Task: estimate the DFT (PBEsol) result for SrZnOS (Cmcm).
Answer: hole effective mass mh* harmonically averaged over directions 0.597 m_0, Voigt–Reuss–Hill shear modulus 41.06 GPa and Young's modulus (Voigt–Reuss–Hill average) 103.9 GPa

Task: estimate the r2SCAN meta-GGA result for a (100) slab of TiSi (roughly 11 angstroms thick).
Answer: E_vac − EF 3.84 eV